Calculated properties

compound & system & theory & remark & result \\
\hline
hydrogen-terminated germanium (110) surface with one H on each topmost atom & recoil ejection of H from the surface, primary knock-on atom H in the topmost position, 1 H–Ge bond to the slab, directed along the normal toward vacuum, 1.36 nm² cell, 0 K & r²SCAN+rVV10 on r²SCAN geometries & the same calculation in r2SCAN missed its lab check on differences between elements' cohesive energies & energy to remove a neutral H atom to infinity without relaxation 3.16 eV \\
hydroxylated MgO(111), with 13.1 bridging OH per nm² & recoil ejection of OH from the surface, whole OH group kicked along the outward surface normal, 3 O–Mg bonds to the surface, group's O atom 0.96 Å below the topmost atom, 0.91 nm² cell, 0 K & RPBE on r²SCAN geometries & not checked against measurements & unrelaxed removal energy of neutral OH (all atoms fixed) 5.23 eV \\
initially bare amorphous InGaZnO4, then modified (added HCl: 3.4 per nm²) & recoil ejection of Cl from the surface, kick along the outward normal to the Cl atom, which has 1 Cl-In bond to the surface and lies 0.01 Å below the highest atom, 1.16 nm² cell at 0 K & HSE06 on r²SCAN geometries & not checked against measurements; a learned potential made the glass & energy to remove a neutral Cl atom to infinity without relaxation 4.06 eV \\
clean TiN(100) surface after addition of 8.4 O/nm² & recoil ejection of O from the surface, topmost O, bonded to 2 Ti atoms of the slab, initial velocity along the outward normal, 0.71 nm² supercell, T = 0 K & RPBE on r²SCAN geometries & not checked against measurements & energy to remove a neutral O atom to infinity without relaxation 8.14 eV \\
clean Si$_{0.5}$Ge$_{0.5}$(100)-p(2×2) surface with buckled dimers & recoil ejection of Si from the surface, outward normal recoil of Si (2 Si-Si, 1 Si-Ge surface bonds, depth 0.94 Å below the top atom), cell area 1.22 nm², 0 K & RPBE on r²SCAN geometries & not checked against measurements & energy to remove a neutral Si atom to infinity without relaxation 5.63 eV \\
HfO$_2$(-111) in its monoclinic phase, terminated by 2.3 terminal and 2.3 bridging OH per square nanometre, with HCl then added at 0.8 per square nanometre & recoil ejection of Cl from the surface, primary knock-on atom Cl in the topmost position, 1 Cl–Hf bond to the slab, directed along the normal toward vacuum, 1.31 nm² cell, 0 K & PBEsol on r²SCAN geometries & not checked against measurements & energy to remove a neutral Cl atom to infinity without relaxation 5.61 eV \\
initially clean Al(111) with 7.3 F atoms added per nm² & recoil ejection of AlF from the surface, kick along the outward normal to the group AlF as a whole with ligands that it shared with its neighbours, which has 7 Al-Al and 1 F-Al bonds to the surface and whose Al lies 4.69 Å below the highest atom, 0.83 nm² cell at 0 K & r²SCAN+rVV10 on r²SCAN geometries & the same calculation in r2SCAN missed its lab check on differences between elements' cohesive energies & unrelaxed removal energy of neutral AlF (all atoms fixed) 4.38 eV \\